La$_{3}$ScSb$_{2}$ (space group Immm) | r2SCAN+rVV10 | elastic constant (C11): 69.5 GPa | elastic constant (C12): 42.6 GPa | elastic constant (C13): 30.8 GPa | elastic constant (C22): 94.5 GPa | elastic constant (C23): 52.3 GPa | elastic constant (C33): 97.2 GPa
SrCuCmS$_{3}$ (space group Cmcm) | r2SCAN | energy of formation: -1.88 eV per atom
KMnZrSe3 (space group Cmcm) | r2SCAN+rVV10 | spin polarisation of current: -100 %
Ta2VSe2S4 (space group R3m) | r2SCAN+rVV10 | shear modulus: 28.7 GPa | Young's modulus: 72.5 GPa | Poisson ratio: 0.26 | density: 6.47 g/cm³ | hydrostatic bulk modulus: 37.7 GPa | universal anisotropy index: 6.2